DFT results

| compound | case | method | remark | Hill-averaged bulk modulus [GPa] | Hill average of the shear modulus, μH [GPa] |
|---|---|---|---|---|---|
| ZrO2:(Ca,Nb) in the polar Pca2₁ phase, on 6.25% and 12.5% of cation sites respectively | 0 GPa, Zr26Nb4Ca2O64 quasirandom supercell, single configuration | LDA | not checked against measurements | 216 | 101 |
| Hf0.5Zr0.5O2:(Mg,Ta) in the polar Pca2₁ phase, on 3.12% and 6.25% of cation sites respectively | 0 GPa, Zr15Hf14Ta2MgO64 quasirandom supercell, single configuration | HSE06 | not checked against measurements | 206 | 110 |
| HfO2:(Ga,V) in the polar Pca2₁ phase, on 9.38% and 9.38% of cation sites respectively | 0 GPa, Hf26Ga3V3O64 quasirandom supercell, single configuration | PBEsol | not checked against measurements; uncertain, as one strain is very soft | 159 | 72 |
| ZrO2:(Ba,Ta) in the polar Pca2₁ phase, on 6.25% and 12.5% of cation sites respectively | 0 GPa, Zr26Ta4Ba2O64 quasirandom supercell, single configuration | LDA | not checked against measurements | 198 | 97 |
| (La, W)-codoped t-Hf0.5Zr0.5O2 (P42/nmc) with dopants on 6.25% and 3.12% of cation sites, respectively | 0 GPa, Zr15Hf14La2WO64 quasirandom supercell, single configuration | r2SCAN+rVV10 | not checked against measurements | 195 | 53 |
| polar orthorhombic (Pca21) HfO2 with Y on 6.25% of the cation sites, Ce on 3.12% of the cation sites and compensating vacancies on 1.56% of the O sites | stress-free, one quasi-random Hf29Y2CeO63 cell | r2SCAN+rVV10 | not checked against measurements | 218 | 108 |
| tetragonal P42/nmc phase of HfO2 with 6.25% of its cations replaced by La, one adjacent cation plane after another along the c axis of the polar phase, and 1.56% of its O atoms removed for charge neutrality | variable-cell relaxation to zero stress, Hf30La2O63 supercell | r2SCAN+rVV10 | not checked against measurements; the tetragonal cell is distorted, and is tetragonal only on average | 221 | 91 |
| tetragonal (P42/nmc) Hf0.5Zr0.5O2 with Ge on 3.12% of the cation sites and Ce on 3.12% of the cation sites | stress-free, one quasi-random Hf15Zr15GeCeO64 cell | r2SCAN+rVV10 | not checked against measurements | 187 | 61 |
| tetragonal P42/nmc ZrO2 co-doped with Al on 6.25% of cation sites and Cl on 3.12% of anion sites | 0 GPa, Zr30Al2O62Cl2 quasirandom supercell, single configuration | r2SCAN+rVV10 | not checked against measurements | 175 | 53 |
| m-phase ZrO2 (P21/c) containing strontium at 6.25% and tantalum at 12.5% of all cations | 0 GPa, Zr26Ta4Sr2O64 quasirandom supercell, single configuration | r2SCAN+rVV10 | not checked against measurements | 162 | 89 |
| polar orthorhombic (Pca2_1) HfO2, Mg on 3.12% of cation sites, compensating O vacancies on 1.56% of O sites, uncompensated O vacancies on 1.56% of O sites | 0 GPa, Hf31MgO62 quasirandom supercell, single configuration | r2SCAN | not checked against measurements | 212 | 109 |